Simulation summary

AgCuPtO₄ in Imma, orthorhombic was studied in r2SCAN+U, where its μ_Ag equals -0.16 Bohr magnetons, its μ_Cu equals 0.54 Bohr magnetons and its μ_Pt equals -0.14 Bohr magnetons.

Within DFT (r2SCAN), HfNi₅ in Cmmm, orthorhombic is found to have a μ_Hf of -0.06 Bohr magnetons.

Within DFT (r2SCAN), Li₄MnU₃Se₈ in R3̄m, rhombohedral is found to have a μ_Mn of -4.48 Bohr magnetons and a μ_U of 2.41 Bohr magnetons.

Within DFT (r2SCAN), Y₄PdGa in C2/c, monoclinic is found to have a μ_Ga of -0.06 Bohr magnetons.

C18H30CoN8O10 in P-1 was studied in r2SCAN+rVV10, where its μ_Co equals 2.60 Bohr magnetons.

Within DFT (r2SCAN), Sc8AlC4 in I4/m is found to have a μ_Al of -0.08 Bohr magnetons and a μ_C of -0.03 Bohr magnetons.

La₂U₂S₉ in Pmma, orthorhombic was studied in DFT (r2SCAN), where its μ_U equals 1.76 Bohr magnetons.

Sr₂LaMg₂In₂ in R3̄m, rhombohedral was studied in DFT (r2SCAN), where its μ_Sr equals 0.03 Bohr magnetons.

Within DFT (r2SCAN), Mn₅Ga₂Si in I4/mmm, tetragonal is found to have a μ_Ga of -0.11 Bohr magnetons and a μ_Si of -0.10 Bohr magnetons.

Y₃AgC in Pm3̄m, cubic was studied in DFT (r2SCAN), where its μ_Y equals 0.11 Bohr magnetons and its μ_Ag equals 0.21 Bohr magnetons.

BaN2F in Pmmn was studied in DFT (r2SCAN), where its μ_N equals 0.15 Bohr magnetons.

Within DFT (r2SCAN), FePt₆Cu in Fm3̄m, cubic is found to have a μ_Fe of 3.54 Bohr magnetons, a μ_Pt of 0.21 Bohr magnetons and a μ_Cu of -0.09 Bohr magnetons.

TiV₆Al in Amm2, orthorhombic was studied in DFT (r2SCAN), where its μ_Ti equals 0.03 Bohr magnetons.

Within r2SCAN+rVV10, CaEu₂I₆ in P3̄1m, trigonal is found to have a μ_Eu of 6.93 Bohr magnetons.

CoSb3(PO4)6 in P1 was studied in r2SCAN+U, where its μ_Co equals 3.13 Bohr magnetons.

NaCaMgCrSi₄O₁₂ in C2, monoclinic was studied in r2SCAN+U, where its μ_Cr equals 2.45 Bohr magnetons.